Crystal, System, Functional, Remark, Minimum bond length from adsorbed-species carbon to surface boron [Å], Minimum bond length from adsorbed-species nitrogen to surface boron [Å], Maximum C-N bond length within the adsorbate [Å], C-C bond length of the adsorbed species [Å]
CH3NC(CH3)NCH2 on B/Ru(10-15) at an B precoverage of 23.6 atoms/nm², surface cell area 1.35 nm², rev-vdW-DF2, the surface itself rearranges; the search may have missed a lower arrangement of the layer, 1.61, 1.51, 1.48, 1.49